Calculated properties

Crystal, Symmetry, Theory, Electronic density of states near the Fermi level (within about 0.2 eV) [states/eV per atom], Average band velocity magnitude at E_F [10⁵ m/s], Direction-averaged Drude plasma frequency [eV], Intraband plasma frequency ω_p (E ∥ ab) [eV], Intraband plasma energy for polarisation parallel to the c axis [eV], "Product of resistivity and electron mean free path, averaged over directions [10⁻¹⁶ Ω m²]"
Cu1 Ru1, No. 187, r2SCAN, 1.192, 3.778, 7.327, 7.996, 5.758, 4.752